A substitutional Y impurity at the Hf site in m-hafnium(IV) oxide (charge 0, spin 1/2, about C1 symmetry, nucleus: Hf with 7 O at 2.05 to 2.25 Å, 3.52 Å from the atom with the most spin) was studied in HSE (remark: a lower, rearranged state exists; the isotropic part lacks core polarization), where its isotropic ¹⁷⁷Hf hyperfine coupling a equals -2.36 MHz and its axial ¹⁷⁷Hf hyperfine coupling b (A∥ = a + 2b) equals -0.05 MHz.